KNaTiF6 in P2_1/c / DFT-r2SCAN / net magnetization 0.00 μB/atom
Ag2PtMoTe6 in P3 / r2SCAN+rVV10 / net magnetization 0.00 μB/atom